Computed values

bismuth niobium oxide (Bi2Nb8O7) (space group I4/mmm)
functional: DFT (r2SCAN)
bulk elastic modulus: 84 GPa

ZnCu2SiTe3S (space group Cm)
functional: DFT (r2SCAN)
bulk elastic modulus: 62 GPa

orthorhombic ZnAs
functional: r2SCAN+rVV10
bulk elastic modulus: 76 GPa

Mo(PO4)N (space group P4/n)
functional: r2SCAN+rVV10
bulk elastic modulus: 57 GPa